Calculated properties

According to HSE06+SOC, valence-band holes in orthorhombic CaCl2·2H2O (space group Pbcn) has a thermoelectric power at 600 K and a carrier density of 1e+18 cm⁻³ of 820 μV/K, a thermoelectric power at 600 K and a carrier density of 1e+19 cm⁻³ of 621 μV/K, a thermoelectric power at 600 K and a carrier density of 1e+20 cm⁻³ of 423 μV/K and a thermoelectric power at 600 K and a carrier density of 1e+21 cm⁻³ of 221 μV/K.
According to HSE06+SOC, conduction-band electrons in triclinic BaY2Si2O7F2 (space group P-1) has a thermoelectric power at 600 K and a carrier density of 1e+18 cm⁻³ of -541 μV/K, a thermoelectric power at 600 K and a carrier density of 1e+19 cm⁻³ of -345 μV/K, a thermoelectric power at 600 K and a carrier density of 1e+20 cm⁻³ of -168 μV/K and a thermoelectric power at 600 K and a carrier density of 1e+21 cm⁻³ of -71 μV/K.